Computed values

With r2SCAN+SOC, we obtain for a neutral magnesium-on-calcium antisite (Mg_Ca) (4-fold site) in tetragonal Ca₄MgAg (space group P4/mmm, tetragonal) (24-site supercell, all Δμ = 0 relative to the elemental phases) (remark: doubtful: it includes the strain energy of another functional's geometry) a formation energy E_f of 0.2 eV. Calculations on a neutral Ta vacancy in TiTa2Nb6 (space group C2/m) (36-atom cell) with r²SCAN yield an average outward displacement of the defect's nearest neighbors of -0.026 angstrom and a maximum host-atom displacement Δr_max of 0.219 angstrom. With r2SCAN+rVV10, we obtain for the hexagonal VNi₃ (0001) surface (space group P6₃/mmc, hexagonal) (slab thickness = 8.2 Å) a workfunction of 5.1 eV. Calculations on tetragonal ZrTiSi₂Te₂ (space group P4mm, tetragonal) with PBEsol yield a stiffness matrix element C33 of 72.09 GPa, a stiffness matrix element C44 of 67.95 GPa, a Poisson's ratio (Voigt–Reuss–Hill average) of 0.198, a speed of sound (longitudinal, polycrystalline) of 5.063 km/s, a shear sound speed (polycrystalline) of 3.107 km/s and a Debye temperature derived from elastic moduli of 378.9 K. With HISS, we obtain for the monoclinic CsCo₃O₆ (1 0 0) surface (space group C2/m, monoclinic) (slab thickness = 9.4 Å) (remark: doubtful: the run may have ended in a false, metastable or unconverged electronic or spin state) a theoretical electronic band gap of 2.1 eV. With HSE06, we obtain for a neutral Pd vacancy in ScPdGa4 (space group P21/m) (24-atom cell, from the pure elements) (remark: doubtful: it includes the strain energy of another functional's geometry) a formation energy E_f of 1.9 eV. With HISS, we obtain for monoclinic In₆NP₃As₂ (space group Pm, monoclinic) a theoretical maximum gap around the Fermi energy of 0.226 eV and a theoretical occupied-unoccupied gap of 0.226 eV. Calculations on rhombohedral ScTlSe₂ (space group R-3m, rhombohedral) with MACE-MPA-0 (machine-learned potential) yield an average volume per atom of 27 Å³/atom.